Calculated properties

C₆H₈Cl₂N₂Ni in P2/c | optB86b-vdW+U | electron band mass 2.21 m_e
RbCrSe2O8 in P-3, on the lattice of RbCrS2O8 | vdW-DF2 (remark: doubtful) | electron band mass 3.24 m_e
Mg2PbZnTe4 in Cm | vdW-DF-cx (remark: doubtful: this method may have relaxed the cell to another structure than the given one) | electron band mass 0.65 m_e
Kr in P63/mmc, +2% uniaxial strain along [1-100], other dimensions held | HSE06+D3 | electron band mass 0.53 m_e [measured: unstrained Kr (solid, Fm-3m): electron mass = 0.5 m_e (from Wannier series of methyl iodide impurity, impurity absorption spectra)]
C₉H₅N in P1̄, under an applied pressure of 2 GPa | SCC-DFTB+LJ (tight binding) (remark: doubtful) | electron band mass 9.14 m_e
BeCdMgS₄Sn in I4̄ | HSE | electron band mass 0.48 m_e
AlNaSiTe₄ in I4̄ | vdW-DF2 | electron band mass 1.45 m_e
Cu₂Se₃Si in Cc, +2.25% equibiaxial strain in (010), other strain components zero | r²SCAN | electron band mass 0.11 m_e
sodium calcium iridium hydride NaCaIrH₆ in P4/nmm | GGA-PBEsol | electron band mass 0.52 m_e
NiAs-type MgTe, [11̄00] axis strained by +1%, remaining dimensions unchanged | HLE17 | electron band mass 0.31 m_e
barium magnesium mercury oxide BaMg₂Hg₃O₆ in C2/m | v2-sregTM (remark: doubtful) | electron band mass 0.71 m_e
CdPb₄S₄Se in R3m, uniaxial [112̄0] strain of +2.25% | GGA-PBEsol | electron band mass 0.14 m_e
O₆Si₂Sn in C222, under biaxial strain of +2.4% in the (001) plane | GGA-PBEsol | electron band mass 0.62 m_e
Cu₂HgS₄Si in Pmn2₁ | GGA-PBEsol | electron band mass 0.15 m_e
GeO₄Si₃Sr₁₂ in Pm, [001] axis strained by +3%, remaining dimensions unchanged | GGA-PBEsol | electron band mass 0.16 m_e
magnesium gallium oxide MgGa₂O₄ in Pnma | r²SCAN | electron band mass 0.28 m_e